Computed values

* thermal ALD of Ir on Ir(100) using IrF6 and N2H4, doses: 10 Pa for 2 s then 100 Pa for 10 s, with 5 s purges: a mean-field microkinetic model on rev-vdW-DF2 (worse than guessing on published processes) (remark: this model missed its lab check; whether it grows is reversed if a metal atom can join or leave the film with one halogen; etching; that may be false, as this functional puts deposition too far uphill) net GPC (Ir, 400 °C) -1.2 atoms/nm²